{"formula": "Ba2Pt3", "sg": "Cmce", "case": "(110) surface, 7.3 Å film", "xc": "DFT (r2SCAN)", "mean density of states in a window of roughly ±0.2 eV centred on EF [states/eV per atom]": 0.476}
{"formula": "HfTi2Se", "sg": "Cmcm", "case": "(010) surface, 14.6 Å film", "xc": "HISS", "mean density of states in a window of roughly ±0.2 eV centred on EF [states/eV per atom]": 0.503}
{"formula": "PtIr2Fe", "sg": "I-4m2", "case": "(100) surface plane, 7.6 Å thick film", "xc": "MS-PBEl", "mean density of states in a window of roughly ±0.2 eV centred on EF [states/eV per atom]": 0.946, "spin polarization near the Fermi level [%]": -11.94, "largest single-site spin moment (m_max) [Bohr magnetons]": 3.217}
{"formula": "NbTiCAs", "sg": "P-3m1", "case": "(11-20) surface plane, 8.1 Å thick film", "xc": "optB88-vdW", "mean density of states in a window of roughly ±0.2 eV centred on EF [states/eV per atom]": 0.380}
{"formula": "AlNb2Ta", "sg": "P4/mmm", "xc": "rev-vdW-DF2", "mean density of states in a window of roughly ±0.2 eV centred on EF [states/eV per atom]": 0.652}
{"formula": "YbFe2", "sg": "P63/mmc", "case": "(10-10) surface, 4.3 Å film", "xc": "optPBE-vdW", "remark": "4f moments left out", "mean density of states in a window of roughly ±0.2 eV centred on EF [states/eV per atom]": 0.962, "spin polarization near the Fermi level [%]": -31.73, "largest single-site spin moment (m_max) [Bohr magnetons]": 2.591}
{"formula": "PdRh2Mg6", "sg": "P-3m1", "case": "(10-10) surface plane, 7.8 Å thick film", "xc": "r2SCAN+rVV10", "mean density of states in a window of roughly ±0.2 eV centred on EF [states/eV per atom]": 0.394}
{"formula": "IrTaHf2", "sg": "P4/mmm", "case": "(110) surface plane, 9.2 Å thick film", "xc": "DFT-PBEsol", "mean density of states in a window of roughly ±0.2 eV centred on EF [states/eV per atom]": 0.831}
{"formula": "La2SbO2", "sg": "I4/mmm", "case": "(101) surface, 11.5 Å film", "xc": "DFT (r2SCAN)", "mean density of states in a window of roughly ±0.2 eV centred on EF [states/eV per atom]": 0.099}
{"formula": "MnZrGe", "case": "(001)-oriented film, thickness ≈ 14 Å, indices referred to the ordered cell", "xc": "DFT (LDA)", "mean density of states in a window of roughly ±0.2 eV centred on EF [states/eV per atom]": 0.894, "spin polarization near the Fermi level [%]": 14.19, "largest single-site spin moment (m_max) [Bohr magnetons]": 1.082}
{"formula": "Al2Ti2Hf", "case": "(100)-oriented film, ≈7-Å-thick layer with the outermost Al substituted by Ga, indices in the ordered crystal's lattice basis", "xc": "MS1", "mean density of states in a window of roughly ±0.2 eV centred on EF [states/eV per atom]": 1.062}
{"formula": "Ir6Hf5Mg", "sg": "Immm", "case": "(001) surface plane, 19.6 Å thick film", "xc": "hybrid DFT (HSE06)", "mean density of states in a window of roughly ±0.2 eV centred on EF [states/eV per atom]": 0.443}
{"formula": "TiTaC", "sg": "P3m1", "case": "(11-20) surface, 7.6 Å film", "xc": "DFT-PBEsol", "mean density of states in a window of roughly ±0.2 eV centred on EF [states/eV per atom]": 0.763}
{"formula": "InZrSeS", "sg": "R3m", "case": "(11-20) surface plane, 5.4 Å thick film", "xc": "DFT-PBEsol", "mean density of states in a window of roughly ±0.2 eV centred on EF [states/eV per atom]": 0.391}
{"formula": "CuZn2Al", "case": "(100) film, about 9 Å thick (on the ordered crystal's own axes)", "xc": "hybrid DFT (HSE06)", "remark": "doubtful", "mean density of states in a window of roughly ±0.2 eV centred on EF [states/eV per atom]": 0.227}
{"formula": "Cu8Au", "case": "(101)-oriented film, ~10 Å thick ({311} of the parent cubic lattice)", "xc": "DFT (r2SCAN)", "mean density of states in a window of roughly ±0.2 eV centred on EF [states/eV per atom]": 0.317}
{"formula": "In3Cu", "sg": "P21/m", "case": "(110) surface plane, 7.1 Å thick film", "xc": "DFT (r2SCAN)", "remark": "doubtful", "mean density of states in a window of roughly ±0.2 eV centred on EF [states/eV per atom]": 0.349}
{"formula": "Zn2YBaGe2", "case": "(11-20)-oriented film, ≈8-Å-thick layer with the outermost Zn substituted by Li, indices in the ordered crystal's lattice basis", "xc": "DFT-PBEsol", "mean density of states in a window of roughly ±0.2 eV centred on EF [states/eV per atom]": 0.342}
{"formula": "NaO3", "sg": "Imm2", "case": "(010) surface plane, 8.1 Å thick film", "xc": "DFT-PBEsol", "mean density of states in a window of roughly ±0.2 eV centred on EF [states/eV per atom]": 0.375}
{"formula": "Al4Ni2CoIr", "sg": "I4mm", "case": "(100) surface plane, 6.0 Å thick film", "xc": "DFT-PBEsol", "mean density of states in a window of roughly ±0.2 eV centred on EF [states/eV per atom]": 0.647}
{"formula": "PdCo3Ti4", "sg": "R-3m", "xc": "DFT (r2SCAN)", "mean density of states in a window of roughly ±0.2 eV centred on EF [states/eV per atom]": 0.920, "spin polarization near the Fermi level [%]": -0.79, "largest single-site spin moment (m_max) [Bohr magnetons]": 1.530}
{"formula": "ThCr2Si2-type Ir2GdSi2", "xc": "PBEsol+SOC", "remark": "not the ground state", "mean density of states in a window of roughly ±0.2 eV centred on EF [states/eV per atom]": 0.370, "largest single-site spin moment (m_max) [Bohr magnetons]": 6.739, "maximum absolute site-resolved orbital moment m_orb [Bohr magnetons]": 0.056}
{"formula": "AlMo2C", "sg": "R3m", "case": "(11-20) surface plane, 7.5 Å thick film", "xc": "DFT-PBEsol", "mean density of states in a window of roughly ±0.2 eV centred on EF [states/eV per atom]": 0.719}
{"formula": "GaCuMn", "sg": "P-6m2", "case": "(11-20) surface plane, 4.1 Å thick film", "xc": "HSEsol", "mean density of states in a window of roughly ±0.2 eV centred on EF [states/eV per atom]": 0.432, "spin polarization near the Fermi level [%]": -38.46, "largest single-site spin moment (m_max) [Bohr magnetons]": 4.170}